DFT results

crystal, symmetry, system, functional, remark, result
Ga2PSb, P3m1, "(11-20) surface, 8.1 Å film", HSE12+SOC, -, ionization energy 5.32 eV
monoclinic Ni3Fe5Mn2, P2/m, "neutral Ni vacancy (next to 8 Fe and 4 Ni), 40 atoms per supercell, pure elements as reference", PET-OMat-S (machine-learned potential), -, defect formation energy 1.92 eV
monoclinic ordered In0.375Ga0.625N, Pm, "neutral Ga vacancy (site 4 of 5), 32 atoms per supercell, pure elements as reference", PET-OMat-S (machine-learned potential), -, defect formation energy 6.82 eV
tetragonal Al2Ru, I4/mmm, "Ru-site Zr, 1 of 9 replaced", mBEEF, doubtful: it includes the strain energy of another functional's geometry, substitution energy 3.77 eV